Computed values

Q: What does r2SCAN give for an In atom (bonded to 6 O; 2.60 Å from the defect) at an O vacancy holding two H (charge +2; as one H on metal and a hydroxyl; the missing O was bonded to 2 In, 1 Ga and 1 Zn; nearest metals In at 2.0 Å, Zn at 2.1 Å, Ga at 2.3 Å, In at 2.8 Å and Zn at 3.2 Å) in InGaZnO<sub>4</sub> with an amorphous structure (remark: not checked against measurements; a learned potential made the glass; without the cell's charged background, about 0.2 eV higher per unit of positive charge; with the core hole its sign may differ)?
A: The initial-state ΔBE(In 1s) vs. the In mean in the defect-free film is 0.37 eV and the initial-state In 1s core-level binding energy shift relative to the same atom in the defect-free structure is 0.39 eV.